Crystal, Case, Method, Remark, E_a (forward) [eV]
"unsaturated bond on a Si atom bonded to three C atoms, close to the interface of SiO2 on 4H-SiC(11-20)", "0.8 Å into the 4H-SiC from interface 1, total charge 0, reaction: Si• + H2 → Si-H + H", DFT-r2SCAN, one path at one site in one model; the same calculation in HSE06 missed its lab check, 0.67